Within DFT-r2SCAN, CsBa₂PtAg₅ (P-6m2) is found to have a net magnetization of 0.00 μB per atom.
Within DFT-PBEsol, threefold F in HfO2, 2 nm on 1.1 nm of SiO2 with a dipole of +0.2 V is found to have an equivalent oxide thickness of 1.55 nm.
Within DFT-r2SCAN, Ir₂Pt₃Ga (C2/m) is found to have a heat of formation of -0.10 eV atom⁻¹.
Within DFT-PBEsol, the point defect Heᵢ in Ti₅Nb₅Ge₆ (P-6) is found to have a He–host binding energy for a single guest atom of -1.60 eV, an effective volume of one added helium atom of 3.6 Å3 and a ΔM_tot of the cell on adding one He atom of 0.00 Bohr magnetons.
Within DFT-r2SCAN, NpAu₂Si₂ (I4/mmm) is found to have a heat of formation of -0.52 eV atom⁻¹.
Within DFT-PBEsol, Tl knocked out of GaAs at −0.25% strain is found to have a Frenkel pair energy of 4.82 eV and a relaxation volume of the pair of -4.05 Å3.
Within DFT-r2SCAN, ZnSnF4 (P-1) is found to have a density of 5.28 g cm⁻³, an energy relative to competing phases of 17 meV atom⁻¹ and a cohesion energy of 3.85 eV atom⁻¹.
Within a learned potential, on slabs that it relaxed and DFT didn't, Zr₂SnH₃ (P-3m1) is found to have an average surface energy of the equilibrium crystal shape from slabs relaxed with a machine-learned potential rather than DFT of 1.17 J m-2, a relative area of the predominant {hkl} family on the equilibrium crystal shape (ECS), from MLIP-optimized slabs without DFT reoptimization of 38 %, a flatness of the Wulff construction from slabs optimized with a machine-learned interatomic potential and not with DFT of 1.5, an elongation of the equilibrium crystal shape from slabs relaxed with a machine-learned potential rather than DFT of 1 and a Wulff shape sphericity (MLIP-relaxed slabs, no DFT relaxation) of 0.87.
BeInGaTe₄ (I-4) was studied in DFT-HSE06, where its theoretical E_gap equals 1.63 eV.
The (1 1 0) face of defect chalcopyrite CdGa₂Se₄ (atoms: as cut) was studied in r2SCAN+rVV10, where its semilocal ionization energy equals 6.34 eV and its depth of the conduction band minimum below the vacuum level in semilocal DFT equals 4.53 eV.
Within r2SCAN+rVV10, ScAlO₃ (R3m) is found to have a net magnetization of 0.00 μB per atom.
1T-NbS2 (P-3m1) was studied in optB86b-vdW, where its E_exfol equals 29.7 meV/Å^2.
Within optB86b-vdW, GaAlSeS₂ (P-3m1) is found to have a heat of formation of -0.85 eV atom⁻¹.
Within r2SCAN+rVV10, the (100) surface of U2V2O11 (C2/m) is found to have a surface energy of 0.50 J m-2.
Within HSE (25% exact exchange in Si, 33% in Ge) defect energies with mass action, Si:B ([B] = 10^20.02 cm⁻³) grown at 775 °C is found to have a log10 p (cm^-3) of 20.02 and a dopant supersaturation of 0.577 eV.
Within PBEsol, HfO2: monoclinic HfO2 with 1 C, 1 F and 3 H added, and 1 O removed, structure 1c6602 is found to have a ΔE vs. initial structure of -3.70 eV.